First-principles data

Calculations on Sc₂PdPt₂Zn in Ibam with DFT-r2SCAN yield a volume of 17 Å³ per atom.
With r2SCAN+rVV10, we obtain for MnZrSe₄ in P2/m a volume of 23 Å³ per atom.
Calculations on YCuC in C2/m with DFT-r2SCAN yield a volume of 15 Å³ per atom.
With DFT-r2SCAN, we obtain for YTa₂Fe₃ in P4/mmm a volume of 16 Å³ per atom.